Task: estimate the LAK on r2SCAN geometries result for a Ga atom (neighbours O at 1.85, 1.88, 1.89 and 1.96 Å; H at 1.88 and 2.13 Å; nearest metal Ga at 2.98 Å; 1.88 Å from the defect) at an O vacancy holding two H (charge +1; as two H on metals; the missing O was bonded to 2 Ga and 1 Zn; nearest metals Zn at 1.8 Å, Ga at 1.9 Å, Ga at 2.2 Å, Ga at 3.0 Å and Ga at 3.3 Å) in Ga-Zn-O in the amorphous phase (Ga:Zn at. ratio 2:1) (remark: a learned potential made the glass; the structure isn't a minimum in HSE06; this form is never the stable one in HSE06).
Answer: s-channel spin population in the atom's projector augmented-wave sphere -0.002 electrons, p-projected spin density integrated over the atomic PAW sphere 0.002 electrons and d-projected spin population within the atomic PAW sphere 0.012 electrons

Q: What does HSE06 on r2SCAN geometries give for an O atom (neighbours Zn at 1.95 Å (which has 4 O), In at 2.18 Å (5 O), In at 2.21 Å (4 O), In at 2.26 Å (5 O); 3.16 Å from the defect) at an O vacancy (charge +1; the missing O was bonded to 2 In and 1 Zn; nearest metals In at 1.9 Å, In at 2.2 Å, Zn at 2.5 Å, Ga at 3.4 Å and Ga at 3.6 Å) in non-crystalline InGaZnO4 (remark: a learned potential made the glass; this form is never the stable one in HSE06)?
A: The s-channel spin population in the atom's projector augmented-wave sphere is 0.004 electrons and the p-projected spin density integrated over the atomic PAW sphere is 0.036 electrons.

Q: What does r2SCAN meta-GGA give for an O atom (neighbours Ga at 1.83 Å (which has 3 O), Ga at 2.01 Å (5 O), Ga at 2.01 Å (5 O); 2.84 Å from the defect) at an O vacancy (charge +1; the missing O was bonded to 1 Ga and 2 Zn; nearest metals Ga at 1.6 Å, Zn at 1.8 Å, Zn at 2.3 Å, Ga at 3.1 Å and Ga at 3.5 Å) in Ga-Zn-O in the amorphous phase (Ga:Zn at. ratio 1:1) (remark: a learned potential made the glass; this form is never the stable one in HSE06)?
A: The s-channel spin population in the atom's projector augmented-wave sphere is 0.003 electrons and the p-projected spin density integrated over the atomic PAW sphere is 0.047 electrons.

Q: What does LAK on r2SCAN geometries give for a Zn atom (neighbours O at 1.94, 1.97, 2.01 and 2.05 Å; nearest metal In at 2.96 Å; 4.77 Å from the defect) at an O vacancy (charge +1; the missing O was bonded to 1 In, 1 Ga and 1 Zn; nearest metals Ga at 2.0 Å, Zn at 2.0 Å, In at 2.9 Å, Ga at 3.1 Å and Ga at 3.2 Å) in amorphous In-Ga-Zn-O (In:Ga:Zn = 1:2:1) (remark: a learned potential made the glass; this form is never the stable one in HSE06)?
A: The s-channel spin population in the atom's projector augmented-wave sphere is 0.003 electrons, the p-projected spin density integrated over the atomic PAW sphere is 0.003 electrons and the d-projected spin population within the atomic PAW sphere is 0.001 electrons.

Q: What does HSE06 on r2SCAN geometries give for an O atom (neighbours Ga at 1.83 Å (which has 3 O), Zn at 1.99 Å (4 O), Zn at 2.06 Å (4 O), Zn at 2.11 Å (4 O); 3.25 Å from the defect) at an O vacancy (charge +1; the missing O was bonded to 1 Ga and 3 Zn; nearest metals Ga at 1.8 Å, Zn at 2.3 Å, Zn at 2.3 Å, Zn at 2.4 Å and Zn at 3.5 Å) in Ga-Zn-O in the amorphous phase (Ga:Zn at. ratio 1:5) (remark: a learned potential made the glass; this form is never the stable one in HSE06)?
A: The s-channel spin population in the atom's projector augmented-wave sphere is 0.003 electrons and the p-projected spin density integrated over the atomic PAW sphere is 0.038 electrons.

Task: estimate the HSE06 on r2SCAN geometries result for an O atom (neighbours Zn at 1.86 Å (which has 3 O), Zn at 1.88 Å (3 O), Zn at 1.97 Å (4 O); 2.98 Å from the defect) at an O vacancy (charge +1; the missing O was bonded to 4 Zn; nearest metals Zn at 1.9 Å, Zn at 2.0 Å, Zn at 2.3 Å, Zn at 2.5 Å and Zn at 2.6 Å) in amorphous In-Ga-Zn-O (In:Ga:Zn = 1:3:6) (remark: a learned potential made the glass; it may ionize in a larger cell; this form is never the stable one in HSE06).
Answer: s-channel spin population in the atom's projector augmented-wave sphere 0.007 electrons and p-projected spin density integrated over the atomic PAW sphere 0.030 electrons

Task: estimate the LAK on r2SCAN geometries result for a Ga atom (neighbours O at 1.88, 1.88, 1.92, 1.93 and 2.14 Å; nearest metal Ga at 2.85 Å; 4.86 Å from the defect) at an O vacancy (charge +1; the missing O was bonded to 3 Ga; nearest metals Ga at 1.6 Å, Ga at 2.3 Å, Ga at 2.5 Å, Ga at 2.9 Å and Ga at 3.3 Å) in amorphous Ga-Zn oxide (Ga:Zn = 5:1) (remark: a learned potential made the glass; it may ionize in a larger cell; this form is never the stable one in HSE06).
Answer: s-channel spin population in the atom's projector augmented-wave sphere 0.003 electrons, p-projected spin density integrated over the atomic PAW sphere 0.001 electrons and d-projected spin population within the atomic PAW sphere 0.001 electrons

Task: estimate the HSE06 on r2SCAN geometries result for an In atom (neighbours O at 2.03, 2.13, 2.17 and 2.35 Å; nearest metal In at 3.00 Å; 2.27 Å from the defect) with the most spin in its sphere at an O vacancy (charge +1; the missing O was bonded to 2 In and 2 Zn; nearest metals In at 2.3 Å, In at 2.3 Å, Zn at 2.7 Å, Zn at 3.1 Å and In at 3.7 Å) in amorphous In-Ga-Zn-O (In:Ga:Zn = 2:1:2) (remark: a learned potential made the glass; it may ionize in a larger cell; this form is never the stable one in HSE06).
Answer: s-channel spin population in the atom's projector augmented-wave sphere 0.150 electrons, p-projected spin density integrated over the atomic PAW sphere 0.064 electrons and d-projected spin population within the atomic PAW sphere 0.000 electrons